## single Ga atom on free-standing monolayer 1H-WS2 with one S of the top layer substituted by O, at the energy maximum along the penetration reaction coordinate
r2SCAN+rVV10 results
structural deformation energy of the sheet: 7.84 eV